RPBE run on Pd5Au7 (C2/m), (001) surface finished: RPBE adsorption energy of H = -0.28 eV
DFT (r2SCAN) run on orthorhombic Ag3Au4 (#71) finished: net spin moment = 0.00 μ_B/atom
r2SCANh run on triclinic LiSr3Zr4(AsO4)8 (#1) finished: calculated density = 4.00 g/cc, energy relative to the most stable decomposition products = 55 meV atom⁻¹
DFT (r2SCAN) run on orthorhombic vanadium monoxide (#59), (0 1 0) slab finished: H2O adsorption energy (r2SCAN) = -0.75 eV, NH3 adsorption energy (r2SCAN) = -0.91 eV, adsorption energy of H2O relative to that of NH3 at the r²SCAN level = 0.16 eV
HSE06, as a correction to r2SCAN+rVV10 run on cubic ordered Mg0.25Hg0.75Te (#215), (1 1 0) slab finished: ionisation energy calculated with HSE06 = 5.53 eV, HSE06 electron affinity = 4.76 eV
DFT (r2SCAN) run on Zr4CoAg (P4/mmm), (001) surface finished: workfunction = 4.01 eV
hybrid DFT (HSE06) run on orthorhombic dicalcium silicide finished: calculated Eg^dir = 0.66 eV [measured: band gap = 0.9 eV (298 K, from conductivity slope or optical absorption edge, not stated which)]
hybrid DFT (HSE06) run on Ag2AlBO4 (I-4) finished: formation energy from the elements = -1.75 eV/atom
RPBE run on La3DyC8 (P4/mmm), (110) surface finished: RPBE adsorption energy of N = -0.73 eV
DFT (r2SCAN) run on FeNi4Zn3 (P4/mmm), (110) surface finished: workfunction = 4.63 eV
r2SCAN+rVV10 run on triclinic Cs8NiAu8I15Br8 (#1) finished: calculated density = 5.70 g/cc, energy relative to the most stable decomposition products = 61 meV atom⁻¹, E_coh = 2.74 eV/atom, DOS at EF = 0.18 per eV per atom
r2SCANh run on tetragonal PbMg23Zn8S32 (#111) finished: calculated band-gap energy (incl. SOC) = 2.79 eV, calculated density = 2.71 g/cc, energy relative to the most stable decomposition products = 52 meV atom⁻¹
DFT (r2SCAN) run on cubic Mn2FeCo (#216) (remark: the magnetic order is undecided) finished: max. atomic moment = 3.60 μB, saturation magnetic polarisation Js = 1.00 T, absolute DOS spin polarization at EF = 26 %, energy by which FM order is favored over the best competing order = -28 meV per magnetic atom
the study of adsorption in HSE06+D4 (starting from r2SCAN+rVV10's structures) run on monoclinic silicon disulfide (#14), (1 0 0) slab, slab: large finished: HSE06-D4 adsorption energy of CO = -0.10 eV
DFT (r2SCAN) run on tetragonal AuAsN2 (#122), (1 1 6) slab finished: specific surface energy = 0.26 J/m²
hybrid DFT (HSE06) run on trigonal Mg2Ga2Te2S3 (#164) finished: calculated Eg^dir = 2.85 eV, calculated band-gap energy (incl. SOC) = 1.74 eV